Calculated properties

| formula | symmetry | method | result |
|---|---|---|---|
| Mg<sub>3</sub>ZnIn<sub>2</sub> | P4/mmm, no. 123 | r2SCAN | product of resistivity and electron mean free path along the least favourable axis 8.83 ×10⁻¹⁶ Ω m² |
| RuRh<sub>2</sub>Al<sub>8</sub> | Immm, no. 71 | r2SCAN | product of resistivity and electron mean free path along the least favourable axis 29.0 ×10⁻¹⁶ Ω m² |
| Ba<sub>4</sub>PdIn | C2/c, no. 15 | r2SCAN | product of resistivity and electron mean free path along the least favourable axis 84.3 ×10⁻¹⁶ Ω m²; transport spin polarization 4 % |
| Zr<sub>4</sub>In<sub>5</sub>Ga<sub>2</sub> | P2/m, no. 10 | r2SCAN | product of resistivity and electron mean free path along the least favourable axis 49.5 ×10⁻¹⁶ Ω m² |
| Sc4IrPd2Sn | R-3m | r2SCAN | product of resistivity and electron mean free path along the least favourable axis 23.0 ×10⁻¹⁶ Ω m² |
| tetragonal Cu<sub>3</sub>AsS<sub>4</sub> | - | r2SCAN | product of resistivity and electron mean free path along the least favourable axis 940 ×10⁻¹⁶ Ω m² |
| Cu<sub>5</sub>Ag<sub>2</sub> | I4/mmm, no. 139 | r2SCAN | product of resistivity and electron mean free path along the least favourable axis 9.17 ×10⁻¹⁶ Ω m² |
| Cs<sub>2</sub>Ag<sub>2</sub>Cd | R-3m, no. 166 | r2SCAN+rVV10 | product of resistivity and electron mean free path along the least favourable axis 76.9 ×10⁻¹⁶ Ω m²; transport spin polarization -1 % |
| LaTl<sub>2</sub>Sn | P4/mmm, no. 123 | r2SCAN | product of resistivity and electron mean free path along the least favourable axis 12.8 ×10⁻¹⁶ Ω m² |
| MgZn<sub>5</sub>Al | Pnma, no. 62 | r2SCAN | product of resistivity and electron mean free path along the least favourable axis 20.0 ×10⁻¹⁶ Ω m² |
| Ni5RuZn4 | P4/mmm | r2SCAN | product of resistivity and electron mean free path along the least favourable axis 15.1 ×10⁻¹⁶ Ω m²; transport spin polarization 4 % |
| La<sub>6</sub>Au<sub>3</sub>N<sub>2</sub> | I4/mmm, no. 139 | r2SCAN | product of resistivity and electron mean free path along the least favourable axis 140 ×10⁻¹⁶ Ω m² |
| Ca<sub>2</sub>ScAu<sub>2</sub> | P4/mbm, no. 127 | r2SCAN | product of resistivity and electron mean free path along the least favourable axis 28.1 ×10⁻¹⁶ Ω m² |
| Mn5Pd6Ga | Immm | r2SCAN | product of resistivity and electron mean free path along the least favourable axis 47.9 ×10⁻¹⁶ Ω m² |
| MnFeGe | Pnma, no. 62 | r2SCAN | product of resistivity and electron mean free path along the least favourable axis 23.6 ×10⁻¹⁶ Ω m²; transport spin polarization 61 % |
| Fe3CoAs4 | Pm | r2SCAN | product of resistivity and electron mean free path along the least favourable axis 98.5 ×10⁻¹⁶ Ω m² |